First-principles data

Crystal & Symmetry & Case & Theory & Remark & Surface energy [J/m2] \\
\hline
monoclinic Au5Cu2(110) surface & C2/c, No. 15 & 8.9 Å thick film & r²SCAN+SOC & doubtful: it includes the strain energy of another functional's geometry & 1.1 \\
V3Ir & Fm-3m & (110) surface, 8.4 Å film & DFT-r2SCAN & - & 3.0 \\
cubic cesium hexabromotungstate(IV) & Fm-3m, No. 225 & (110) slab, 11.2 Å thick film & PET-OMat-S (machine-learned potential) & - & 0.1 \\
CoPd2Ni5 & Immm & (001) surface, 22.5 Å film & EAM (force field) & - & 2.2 \\